DFT results

At the DFT (r2SCAN) level, Ta_i in monoclinic HfO2 (space group P2_1/c) (total magnetization (μB): 1 for q = +4, 0 for q = +3) (remark: the spin is unsure; such barriers missed their lab check, and real ones can be far lower) shows a classical thermal barrier for electron capture from the 1D configuration-coordinate model, starting charge state +4 of 0.93 eV and a nonradiative electron capture barrier in the Marcus approximation, charge state +4 before capture of 0.76 eV.